Computed values

Q: What does r²SCAN on r²SCAN+rVV10 geometries give for a Cl atom (bonded to Si, and to Hf of the surface; Cl-Si 2.14 Å, Cl-surface Hf 2.96 Å) of intact adsorbed SiMeCl3 on hydroxylated (-111) surface of monoclinic HfO2 with 2.3 terminal and 2.3 bridging OH groups per nm² (areal coverage of 0.76 per square nanometer) (remark: at best metastable, as a reacted form is lower)?
A: The Bader effective charge of chlorine in the ground state is -0.74 e, the final-state partial charge on Cl from Bader analysis, including the charge of the core hole is -0.01 e and the extra electrons in the adsorbate's Bader volumes with the core hole relative to the ground state (overestimate of charge transfer) is 0.15.

Task: estimate the r²SCAN on r²SCAN+rVV10 geometries result for a Cl atom (bonded to Si of the surface) of reacted ZrCl4 (split into Cl3FZr (with F from the slab, on F) and Cl (on Si)) on Si(111), with one F on each top Si atom (coverage 0.87 per nm²) (remark: an idealized termination; other products may be lower).
Answer: Bader effective charge of chlorine in the ground state -0.72 e, final-state partial charge on Cl from Bader analysis, including the charge of the core hole -0.01 e and extra electrons in the adsorbate's Bader volumes with the core hole relative to the ground state (overestimate of charge transfer) 0.24